DFT results

bixbyite In2O3 (Ia-3), interstitial O next to interstitial O, charge +1, spin 1/2, about C1 symmetry, nucleus: In with 6 O at 2.11 to 2.24 Å, 4.63 Å from the atom with the most spin by DFT-HSE06 (remark: the isotropic part lacks core polarization) → ¹¹⁵In HFC tensor principal value closest to zero -5.71 MHz, intermediate-magnitude principal value of the ¹¹⁵In hyperfine tensor -6.46 MHz, ¹¹⁵In hyperfine A-tensor eigenvalue with the largest absolute value -6.49 MHz
indium gallium zinc oxide (P2/m), Mn-on-Ga substitution, Ga and Zn ordered in rows, charge +1, spin 3/2, about Cs symmetry, nucleus: In with 6 O at 2.15 to 2.33 Å, 3.65 Å from the atom with the most spin by DFT-HSE06 (remark: the isotropic part lacks core polarization) → ¹¹⁵In HFC tensor principal value closest to zero 6.33 MHz, intermediate-magnitude principal value of the ¹¹⁵In hyperfine tensor 6.43 MHz, ¹¹⁵In hyperfine A-tensor eigenvalue with the largest absolute value 9.27 MHz